DFT results

[r2SCAN] Ba2 O6 Te1 Tl1 [R-3, No. 148]: plasma energy (minimum over polarisation directions) = 2.80 eV, total solar absorptance of a smooth, flat surface = 73 %, visible light transmission (VLT) at 200 nm film thickness = 7 %